Simulation summary

PET-OMat-S+D3(BJ) (machine-learned potential) gives Ga2MoWO8F2 (space group No. 115) (-1.6% uniaxial strain parallel to [100]) an energy relative to the unstrained cell of 1.852 meV/atom and a uniaxial stress, positive in tension of -2.704 GPa. DFT-r2SCAN gives NiAs-type magnesium telluride (sheared by +3% between the [1-100] and [11-20] axes) an energy relative to the unstrained cell of 1.771 meV/atom and a shear stress of 0.719 GPa. MACE-MPA-0 (machine-learned potential) predicts that InAl2GaBAs5 (space group Cm) (+3% biaxial strain in the (001) plane, other dimensions held) has an energy relative to the unstrained cell of 17.91 meV/atom and a mean in-plane stress, positive in tension of 3.946 GPa. BEEF-vdW gives BaTeSe2 (space group No. 99) (under biaxial strain of -2% in the (001) plane) an energy relative to the unstrained cell of 10.60 meV/atom and a mean in-plane stress, positive in tension of -2.663 GPa. GFN1-xTB (tight binding) predicts that B20 cobalt monosilicide (uniaxial ε_[110] = +2.4%, ε_⊥ = 0) has an energy relative to the unstrained cell of 5.652 meV/atom and a uniaxial stress, positive in tension of 6.307 GPa. DFT (LDA) gives KNa2Sb (space group Fm-3m) (+0.8% biaxial strain in the (001) plane) an energy relative to the unstrained cell of 0.313 meV/atom and a mean in-plane stress, positive in tension of 0.317 GPa. PET-OMat-S+D3(BJ) (machine-learned potential) gives NaAg2ScCl6 (space group R-3) (-2% uniaxial strain along [1-100]) an energy relative to the unstrained cell of 0.794 meV/atom and a uniaxial stress, positive in tension of -0.546 GPa. DFT-PBEsol predicts that Fr2NbOF5 (space group No. 107) (uniaxial ε_[100] = -4.5%, ε_⊥ = 0) has an energy relative to the unstrained cell of 3.301 meV/atom and a uniaxial stress, positive in tension of -1.109 GPa. rVV10 gives gamma-gallium selenide (space group No. 160) (+1.6% uniaxial strain parallel to [11-20]) an energy relative to the unstrained cell of 1.505 meV/atom and a uniaxial stress, positive in tension of 1.162 GPa. GFN1-xTB (tight binding) predicts that GeSi7 (space group Pmm2) (+3% uniaxial strain along [001]) has an energy relative to the unstrained cell of 5.475 meV/atom and a uniaxial stress, positive in tension of 2.685 GPa. GFN1-xTB (tight binding) gives ordered Sn0.5Ge0.2Si0.3 (space group No. 44) (under biaxial strain of -1.6% in the (100) plane) an energy relative to the unstrained cell of 2.792 meV/atom and a mean in-plane stress, positive in tension of -0.886 GPa. vdW-DF3-opt2 gives CaSn2S3 (space group No. 139) (uniaxial ε_[100] = +1.5%, ε_⊥ = 0) an energy relative to the unstrained cell of 1.557 meV/atom and a uniaxial stress, positive in tension of 1.506 GPa. vdW-DF2 gives chalcopyrite zinc tin arsenide (space group No. 122) (uniaxial ε_[001] = -2.4%, ε_⊥ = 0) an energy relative to the unstrained cell of 3.548 meV/atom and a uniaxial stress, positive in tension of -1.607 GPa. DFT-r2SCAN gives Cs2Cu2Cl2IBr (space group No. 38) (+3% uniaxial strain parallel to [001]) an energy relative to the unstrained cell of 1.308 meV/atom and a uniaxial stress, positive in tension of 0.440 GPa. SevenNet-0 (machine-learned potential) predicts that B2S3 (space group Cmc21) (+1% uniaxial strain along [100], other dimensions held) has an energy relative to the unstrained cell of 0.520 meV/atom and a uniaxial stress, positive in tension of 1.084 GPa. DFT (LDA) gives hcp Al (space group P63/mmc) (+1.6% uniaxial strain along [0001], other dimensions held) (remark: doubtful) an energy relative to the unstrained cell of 1.968 meV/atom. GFN1-xTB (tight binding) gives Zr3SSe5 (space group No. 156) (under biaxial strain of -1% in the (0001) plane) (remark: doubtful: it relaxed to a cell whose proportions differ from the given one's by over 8%) an energy relative to the unstrained cell of 1.508 meV/atom and a mean in-plane stress, positive in tension of -1.027 GPa. DFT-r2SCAN gives Be2CdZn2S5 (space group No. 160) (under biaxial strain of +3% in the (11-20) plane) an energy relative to the unstrained cell of 15.70 meV/atom and a mean in-plane stress, positive in tension of 4.375 GPa. DFT-r2SCAN predicts that Na2TlNbO4 (space group No. 121) (under biaxial strain of -1% in the (001) plane) has an energy relative to the unstrained cell of 0.677 meV/atom and a mean in-plane stress, positive in tension of -0.646 GPa. Stillinger-Weber (force field) predicts that mercury telluride (HgTe) (space group No. 216) (under biaxial strain of -2.4% in the (001) plane) has an energy relative to the unstrained cell of 6.074 meV/atom and a mean in-plane stress, positive in tension of -1.219 GPa. DFT-r2SCAN predicts that B2NP (space group No. 26) (under biaxial strain of +2.4% in the (001) plane) has an energy relative to the unstrained cell of 18.36 meV/atom and a mean in-plane stress, positive in tension of 13.76 GPa. DFT-PBEsol predicts that NbVO5 (space group No. 40) (under biaxial strain of +1.2% in the (001) plane) has an energy relative to the unstrained cell of 0.942 meV/atom and a mean in-plane stress, positive in tension of 0.633 GPa. MS-B86bl gives ordered Ga0.75Al0.25N (space group No. 215) (under biaxial strain of +2.4% in the (001) plane) an energy relative to the unstrained cell of 7.863 meV/atom and a mean in-plane stress, positive in tension of 6.136 GPa. DFT-r2SCAN gives B2PAs (space group No. 122) (under biaxial strain of +1.6% in the (100) plane) an energy relative to the unstrained cell of 7.002 meV/atom and a mean in-plane stress, positive in tension of 5.530 GPa. DFT-PBEsol gives In2AlP2As (space group No. 156) (under biaxial strain of -1.5% in the (0001) plane) an energy relative to the unstrained cell of 5.168 meV/atom and a mean in-plane stress, positive in tension of -2.270 GPa. PET-MAD-S 1.6+D3(BJ) (machine-learned potential) predicts that LiHg2AlSe4 (space group No. 82) (under biaxial strain of +3% in the (110) plane) has an energy relative to the unstrained cell of 11.62 meV/atom and a mean in-plane stress, positive in tension of 2.347 GPa. DFT-PBEsol gives Si3Se4 (space group Pbam) (+1.6% uniaxial strain along [010], other dimensions held) (remark: doubtful: a control may not isolate what it is meant to, or may not be quite as described) an energy relative to the unstrained cell of 1.611 meV/atom and a uniaxial stress, positive in tension of 1.376 GPa. DFT-r2SCAN gives CsZn4P3 (space group No. 123) (+2.4% uniaxial strain parallel to [001]) an energy relative to the unstrained cell of 1.801 meV/atom and a uniaxial stress, positive in tension of 1.298 GPa. DFT-PBEsol gives CsKBrI (space group No. 160) (uniaxial ε_[0001] = +2%, ε_⊥ = 0) an energy relative to the unstrained cell of 0.967 meV/atom and a uniaxial stress, positive in tension of 0.345 GPa. rigid-ion Morse (force field) predicts that SnGeSiO6 (space group No. 149) (biaxially strained by -4.5% in the (0001) plane, cell otherwise fixed) has an energy relative to the unstrained cell of 90.86 meV/atom and a mean in-plane stress, positive in tension of -36.29 GPa. DFT-HSE06 gives Ga5PAsSb3 (space group No. 160) (under biaxial strain of +1.6% in the (10-10) plane) an energy relative to the unstrained cell of 5.445 meV/atom and a mean in-plane stress, positive in tension of 2.065 GPa. SevenNet-l3i5 (machine-learned potential) predicts that MgLiCuSnS4 (space group No. 82) (under biaxial strain of +1% in the (001) plane) has an energy relative to the unstrained cell of 0.746 meV/atom and a mean in-plane stress, positive in tension of 0.542 GPa.